[r2SCAN+rVV10] AlBN2 [No. 38] (remark: doubtful: the cell and its end members may not have kept one structure): energy of mixing ΔE_mix (reference states: BN and AlN, both in space group P-6m2) = 211.6 meV/atom